First-principles data

RPBE//rev-vdW-DF2 run on NH* → H* + N* on Ru(10-15) finished: activation energy from the adsorbed reactant = 1.09 eV